PBEsol run on Ga2Ag7 (P-3m1), +2% uniaxial strain along [0001] (remark: doubtful) finished: energy relative to the unstrained cell = 1.924 meV/atom
r²SCAN+D3(BJ) run on tetradymite-type Bi2Te2Se (R-3m), +0.75% uniaxial strain along [1-100] finished: energy relative to the unstrained cell = 0.334 meV/atom, uniaxial stress, positive in tension = 0.434 GPa
MS-B86bl run on calcium orthostannate (Ca2SnO4) (Pbam), -1.5% biaxial strain in the (010) plane finished: energy relative to the unstrained cell = 4.464 meV/atom, mean in-plane stress, positive in tension = -3.452 GPa
GFN1-xTB (tight binding) run on Al2In2BP5 (Cm), -1.2% biaxial strain in the (010) plane finished: energy relative to the unstrained cell = 2.590 meV/atom, mean in-plane stress, positive in tension = -1.649 GPa
PBEsol run on wolframite-type gallium tantalate (P2/c), +3% biaxial strain in the (001) plane finished: energy relative to the unstrained cell = 19.62 meV/atom, mean in-plane stress, positive in tension = 9.304 GPa
optB88-vdW run on PdHF6 (C2/m), +0.75% biaxial strain in the (001) plane finished: energy relative to the unstrained cell = 0.242 meV/atom, mean in-plane stress, positive in tension = 0.416 GPa
SevenNet-0 (machine-learned potential) run on Al2Ga4PSb5 (R3), -4.5% biaxial strain in the (10-10) plane finished: energy relative to the unstrained cell = 24.11 meV/atom, mean in-plane stress, positive in tension = -2.873 GPa
MEAM (force field) run on NiW4 (I4/m), -1% biaxial strain in the (001) plane (remark: doubtful: it relaxed to a cell whose proportions differ from the given one's by over 8%) finished: energy relative to the unstrained cell = 4.192 meV/atom, mean in-plane stress, positive in tension = -4.645 GPa
LDA run on SnGeSSe (Pm), +0.75% shear strain between [100] and [001] finished: energy relative to the unstrained cell = 0.108 meV/atom, shear stress = 0.203 GPa
r²SCAN+rVV10 run on CuAu-ordered GaP0.5As0.5, -1% biaxial strain in the (001) plane finished: energy relative to the unstrained cell = 2.103 meV/atom, mean in-plane stress, positive in tension = -1.450 GPa
PET-MAD-S 1.6 (machine-learned potential) run on CSi4 (Imm2), +4.5% biaxial strain in the (001) plane finished: energy relative to the unstrained cell = 37.25 meV/atom, mean in-plane stress, positive in tension = 8.207 GPa
PET-OMat-S (machine-learned potential) run on delta′-niobium nitride, -1.5% uniaxial strain along [11-20] finished: energy relative to the unstrained cell = 3.328 meV/atom, uniaxial stress, positive in tension = -6.644 GPa
LDA run on Mg2Pb2SSe3 (P4mm), -1.5% biaxial strain in the (110) plane finished: energy relative to the unstrained cell = 5.775 meV/atom, mean in-plane stress, positive in tension = -2.683 GPa, hole mass (harmonic mean over directions) = 0.402 m_e
rev-vdW-DF2 run on Bi3ScSb2Te9 (P3m1), -0.5% uniaxial strain along [11-20] finished: energy relative to the unstrained cell = 0.131 meV/atom, uniaxial stress, positive in tension = -0.245 GPa
PET-OMat-S (machine-learned potential) run on Ni2Fe7 (P-3m1), +3.6% biaxial strain in the (0001) plane, other dimensions held finished: energy relative to the unstrained cell = 34.30 meV/atom, mean in-plane stress, positive in tension = 12.44 GPa
r2SCAN run on Cu7Hg3 (C2/m), +1.5% uniaxial strain along [001] (remark: doubtful) finished: energy relative to the unstrained cell = 0.807 meV/atom